cubic NaTaO3 (space group Pm-3m) / mBJ+SOC / m_e* 0.52 m₀
Ta8V (space group I4/mmm), in the VMo8 lattice / PET-OMAD-S (machine-learned potential) / B_0 293 GPa